DFT results

hybrid DFT (HSE06) predicts that monoclinic Bi2Ga2Pt4Zr3Hf (C2) has a mean separation ⟨d⟩ between zirconium and its 10 closest neighbors of 2.996 angstrom and a mean separation ⟨d⟩ between hafnium and its 10 closest neighbors of 2.991 angstrom.